DFT results

[DFT-HSE06] O interstitial at the interface between Si0.5Ge0.5 and the Ge(001) substrate, 1.55×10¹⁴ atoms/cm² (remark: the alloy is an ordered stand-in): impurity energy at the interface relative to the Ge interior = -1.80 eV, E_seg (relative to bulk Si0.5Ge0.5) = 0.01 eV, energy to move the dopant from the germanium interior to the Si0.5Ge0.5 interior = -1.80 eV, shift in band alignment of Si0.5Ge0.5 with respect to germanium = 0.05 eV
[DFT-r2SCAN] Zr-for-Ni substitution at the NiSi/Si interface, NiSi(101) ∥ Si(111), 1.95×10¹⁴ atoms/cm² (remark: another sort of site lies lower; a lone dopant may differ; an idealized interface; this method failed its lab check): E_seg (relative to bulk NiSi) = -2.29 eV, Schottky barrier height change for electrons relative to the clean interface = 0.09 eV